DFT results

formula, symmetry, case, experiment, functional, remark, result
monoclinic Bi2Sb2SeTe5, #8, -, -, DFT-r2SCAN, doubtful: the gap is so narrow that the bands may be inverted, hole mass (harmonic mean over directions) 0.084 m_e
monoclinic MoS6W2, #8, -, -, MACE-MPA-0+D3(BJ) (machine-learned potential), -, formation energy -1.0 eV/atom
R8 Si, R-3, "(11-20) surface, 16.4 Å film, hydrogen-capped", -, DFT-r2SCAN, -, distance between the film's outermost nuclei other than H 16.22 Å; shortest distance between two atoms other than H 2.311 Å
(010) orthorhombic CHf2NTi2 surface, #65, 15.3-Å-thick slab, -, DFT-PBE, -, theoretical band gap 0.0 eV
(100) tetragonal ordered Hf0.5Ti0.5O2 surface, #113, 9.4-Å-thick slab, -, DFT-PBE, -, electron affinity 4.6 eV
hexagonal MoTe4Ti, #187, "Sc-on-Mo substitution, 1 in every 4 substituted", -, rev-vdW-DF2, -, density of states within about 0.4 eV of the Fermi level 0.737 states/eV per atom
orthorhombic ordered Ba0.5Ca0.5Al2, #47, "neutral antisite Al on the Ca sublattice, vs. pure elements, 24 atoms/cell", -, DFT-PBEsol, doubtful: it includes the strain energy of another functional's geometry, formation energy 1.9 eV
AlB2-type B2Y, #191, "S-on-B substitution, 1 in every 16 substituted", -, DFT-PBE, doubtful: it includes the strain energy of another functional's geometry, substitution energy -0.7 eV
InGa2As3, Imm2, "(100) surface, 8.2 Å film", -, DFT-PBEsol, -, mean distance to the nearest neighbour 2.480 Å; distance between the film's outermost nuclei 6.805 Å; shortest distance between two atoms 2.440 Å
hexagonal MoS4Ta, #187, "neutral S vacancy (next to 3 Ta), 24-site supercell", -, r2SCAN+rVV10, -, density of states within about 0.4 eV of the Fermi level 0.233 states/eV per atom
(111) cubic Cu2O surface, #224, 12.5-Å-thick slab, "Cu2O (cuprite, Pn-3m): electron affinity = 3.1 eV (300 K, approximate value)", HSE03, -, electron affinity 4.0 eV
zinc-blende CdSe, F-43m, -, band gap = 1.67 eV (zincblende), HSE06@PBE, -, theoretical smallest direct gap 1.252 eV
cubic ordered Cd0.25Hg0.75Te, #215, -, -, DFT-PBEsol, -, highest zone-centre vibration of the computed cell 154.6 cm⁻¹; energy of mixing from HgTe and CdTe in the F-43m structure 3.880 meV/atom
rhombohedral F6NiPt, #148, "neutral H interstitial, vs. pure elements, 32 atoms/cell", -, DFT (LDA), doubtful, formation energy -0.1 eV
Mg, -, "(10-11)-oriented slab, thickness ≈ 11 Å", -, DFT-PBE, -, lattice constant a 3.184 Å; lattice constant b 15.77 Å; mean distance to the nearest neighbour 3.141 Å; height between the outermost atoms 9.175 Å
chalcopyrite CuInSe2, I-42d, "Al substituting for In, 1 in 8", -, PET-MAD-S 1.6 (machine-learned potential), -, substitution energy -0.7 eV